DFT results

[HSE] indium gallium zinc oxide InGaZnO₄ [#10], gallium–oxygen divacancy, Ga and Zn ordered in rows, charge 0, spin 1/2, on the O site with 2 Ga and 2 Zn at a mean 1.99 Å, about C1 symmetry, nucleus: In with 6 O at 2.10 to 2.26 Å, 4.75 Å from the atom with the most spin: indium-115 quadrupole coupling constant eQV_zz/h = 198 MHz, quadrupolar asymmetry parameter ηQ = 0.58, N↑ − N↓ in the atom's Voronoi cell = 0.000 electrons
[DD-PBE0 on HSE06 geometries] bixbyite In2O3 [Ia-3], Zn on In's site, charge 0, spin 1/2, on the In site with 6 O at a mean 2.19 Å, about C2 symmetry, nucleus: In with 6 O at 2.17 to 2.22 Å, 4.69 Å from the atom with the most spin, mean of 2 alike (remark: a lower, rearranged state exists): indium-115 quadrupole coupling constant eQV_zz/h = 155 MHz, N↑ − N↓ in the atom's Voronoi cell = 0.000 electrons